Calculated properties

Task: estimate the GGA-PBEsol result for Sn6AuPd (space group No. 148).
Answer: density of states within about 0.2 eV of the Fermi level 0.419 states/eV per atom

Task: estimate the GGA-PBEsol result for Hg3CuMg2O6 (space group No. 12).
Answer: lowest optical phonon at the zone centre (negative if imaginary) -33.98 cm⁻¹

Task: estimate the DFT-LDA result for Sn5AgCo4 (space group No. 123) (remark: doubtful: it includes the strain energy of another functional's geometry).
Answer: formation energy 0.15 eV per atom

Task: estimate the PBEsol+DMFT result for PdMg2O3 (space group No. 71) (under +4.5% shear between [100] and [010]).
Answer: largest lasting moment of a d shell in the paramagnet 1.619 μB and largest instantaneous moment of a d shell 1.710 μB

Q: What does G0W0+BSE give for ScCa2AsO6 (space group No. 225)?
A: The refractive index at 589 nm with excitons is 1.934.

Q: What does r²SCAN+D3(BJ) give for Sc4Se3Te3 (space group R-3m) (-1.5% biaxial strain in the (0001) plane)?
A: The volume is 26.3 Å³ per atom.

Q: What does MACE-MPA-0 (machine-learned potential) give for GaMnPdHf (space group No. 216)?
A: The longitudinal speed of sound in a polycrystal is 3.645 km/s, the transverse speed of sound in a polycrystal is 1.465 km/s and the elastic Debye temperature is 197.1 K.

Q: What does HSE06 hybrid DFT give for Sn2Pd7InAu2 (space group No. 8) (pressurized to 5 GPa)?
A: The density of states within about 0.4 eV of the Fermi level is 0.300 states/eV per atom.

Task: estimate the r²SCAN+rVV10 result for W2Ti3 (space group No. 166) (remark: doubtful: it includes the strain energy of another functional's geometry).
Answer: formation energy 0.00 eV per atom

Task: estimate the r2SCAN meta-GGA result for Li6SrF8 (space group No. 148).
Answer: formation energy -3.34 eV per atom

Q: What does r²SCAN-L give for BiTi2Nb2Sb (space group No. 107) (lattice fixed to that of Zr2Ti2BiSb)?
A: The density of states within about 0.2 eV of the Fermi level is 0.886 states/eV per atom.

Task: estimate the WC result for hexagonal ZrO (space group P-62m) (at 10 GPa).
Answer: density of states within about 0.2 eV of the Fermi level 0.044 states/eV per atom

Q: What does GGA-PBEsol give for ordered Ga0.5Al0.5Sb (space group No. 25)?
A: The electron effective mass is 0.05 electron masses.

Q: What does vdW-DF3-opt2 give for SnCdLi2S4 (space group No. 121)?
A: The electron effective mass is 0.23 electron masses.

Q: What does r2SCAN meta-GGA give for LaAg6Si2 (space group P4/mmm)?
A: The density of states within about 0.2 eV of the Fermi level is 0.388 states/eV per atom, the elastic constant C11 is 138.8 GPa, the elastic constant C12 is 65.86 GPa, the elastic constant C13 is 88.13 GPa and the elastic constant C44 is 45.32 GPa.

Task: estimate the HSE06 hybrid DFT result for Hg2Mg2STe3 (space group Pmmm).
Answer: theoretical band gap 0.00 eV